Computed values

Crystal  Symmetry  Case  Theory  Remark  Result
Mg2Ga2S5  -  sheet, two layers, parallel, S over a deeper S  r2SCAN+D3(BJ)  -  ionization energy 5.74 eV
Sr₄Pt₂AuZn  P6̄m2  -  PET-OMat-S (machine-learned potential)  -  V/N 35.0 Å³/atom
PbZnSe₂  -  two-dimensional structure, 2L, θ = 0°, Se-over-hollow registry  rev-vdW-DF2  doubtful  vacuum work function 2.95 eV
AlAg  P6̄m2  1/1 superlattice  DFT-LDA  -  bulk modulus K 116 GPa